Calculated properties

At the Boltzmann equation in r2SCAN level, MoMg3N4 (space group Pmn2_1) shows a coherence fraction κ_C/(κ_P + κ_C) at 300 K from r2SCAN BTE calculations of 1.00 %, a κ_L anisotropy (max/min) at 300 K from the r²SCAN phonon BTE of 1.27, a κ_lat along the lowest-conductivity axis (T = 300 K, BTE, r²SCAN) of 34.03 W/m·K, a mean ratio of phonon line width to phonon frequency at 300 K (DFT-BTE, r2SCAN) of 0.70 %, a lattice thermal conductivity (κ_xx + κ_yy + κ_zz)/3 at 300 K (r2SCAN, BTE) of 39.49 W/m·K and a direction-averaged κ_L (r2SCAN, 300 K, 20 nm grains) of 8.5 W/m·K.